First-principles data

β-gallium oxide in No. 12, density: 18, kelvin: 300, masses: electron 0.26 hole 7.56 by py-sc-fermi -> log10 of the free holes per cm³ at 300 K 17.9
Zn3BeTe4 in No. 215, density: 18, kelvin: 300, masses: electron 0.59 hole 1.72 by py-sc-fermi -> log10 of the free holes per cm³ at 300 K 17.8